| crystal | case | theory | remark | lower limit of log10 of the uptake rate on Ru(0001) over that on chlorinated HfO2 (150 °C) | lower limit of log10 of the uptake rate on Ru(0001) over that on chlorinated HfO2 (250 °C) | lower limit of log10 of the uptake rate on Ru(0001) over that on chlorinated HfO2 (350 °C) | upper limit of log10 of the uptake rate on Ru(0001) over that on chlorinated HfO2 (150 °C) | upper limit of log10 of the uptake rate on Ru(0001) over that on chlorinated HfO2 (250 °C) | upper limit of log10 of the uptake rate on Ru(0001) over that on chlorinated HfO2 (350 °C) |
|---|---|---|---|---|---|---|---|---|---|
| bare Ru(0001) versus chlorinated monoclinic HfO2(-111), with 2.3 terminal Cl and 6.9 bridging Cl per nm² | initial uptake of RuO4 with no inhibitor, P_prec = 10 Pa | transition-state theory on r2SCAN+rVV10 (no better than guessing on published processes) | this method missed its lab check on sticking probabilities; first steps on ideal surfaces, not a film's selectivity; the limits are for a further step that takes 1 s or no time; this approach missed its lab check on selectivity; uptake on Ru(0001) may be too high | 14.4 | 12.4 | 11.1 | 24.4 | 22.9 | 21.8 |